DFT results

[MACE-MPA-0 (machine-learned potential)] Li₄Ti₂SiGeO₁₀ (space group No. 115) (remark: doubtful: the cell and its end members may not have kept one structure): ΔH_mix relative to Li₂TiGeO₅ (P4/nmm) and Li₂TiSiO₅ (P4/nmm) = 1.497 meV atom⁻¹
[PET-OMAD-S (machine-learned potential)] Pb₄SnSeTe₄ (space group No. 160): C44 = 40.48 GPa